Formula; Symmetry; Theory; Cell volume per atom [Å³/atom]
PbSn2ZnSe4; P1; PET-OMat-S (machine-learned potential); 29.4
Y4Au4Si3Ge; Cm; PET-OMAD-S (machine-learned potential); 19.9
Cd4HgS2Se3; Cm; PBEsol; 27.0
monoclinic K3MgZn2As3O12; C2, monoclinic; PBEsol; 17.3
hexagonal Sc3Pd2AlGa3; P-6, hexagonal; PBEsol; 17.1
tetragonal Fr2PoCl4Br2; I4/mmm, tetragonal; PBEsol; 34.7
monoclinic YScTaNbO8; P2, monoclinic; MACE-MPA-0 (machine-learned potential); 12.6
Ir3Pt; I4/mmm; r2SCAN; 14.5